Computed values

| Crystal | Symmetry | System | Functional | Volume [A^3/atom] |
|---|---|---|---|---|
| AsIn4N3 | P-43m, #215 | +0.75% [111] uniaxial strain | GFN1-xTB (tight binding) | 19.4 |
| Li4Nb3Ti | Im-3m, #229 | -3% equibiaxial strain in (111) | MACE-MPA-0 (machine-learned potential) | 14.1 |